Simulation summary

Calculations on Mn substituting for Cu at the (211) twin boundary in θ-CuAl2 (substituting for Cu 0.7 Å from the boundary plane, one solute atom per 0.74 nm²) with r²SCAN (remark: not checked against measurements) yield an energy change on moving the solute from a substitutional site in bulk CuAl2 to the segregation site of -0.13 eV.